| crystal | case | method | remark | effective correlation energy U [eV] |
|---|---|---|---|---|
| self-trapped hole center in the peroxide configuration (q = +2) in a-InGaZnO4 (quench rate 3 K ps⁻¹) | in the few-Å vicinity of a VBM O atom, initially threefold coordinated (Ga 1.82 Å, Zn 1.89 Å, Zn 1.90 Å) | HISS | a learned potential made the glass; not checked against measurements, and a related check on crystals missed; a single hole may be bound too weakly; one site in one model; includes a lasting rearrangement of the glass | -0.26 |